Simulation summary

CsCl-type RuSi, Nb on the Si site, 1/16 substitution by PBEsol (remark: doubtful) → substitution energy E_sub 1.38 eV
tetragonal yttrium silicide YSi3 (I4/mmm, No. 139), Ru on the Y site (17-fold site), 1/8 substitution by AM05 (remark: doubtful: it includes the strain energy of another functional's geometry) → substitution energy E_sub 2.56 eV
orthorhombic calcium tin fluoride Ca3SnF2 (Cmcm, No. 63), Ag on the Ca site (4-fold site), 1/12 substitution by r2SCAN+D3(BJ) → substitution energy E_sub 3.19 eV
monoclinic Sn2SSe2Te (C2/m, No. 12), Cl on the Te site, 1/4 substitution by BLYP (remark: doubtful: it includes the strain energy of another functional's geometry) → substitution energy E_sub -1.27 eV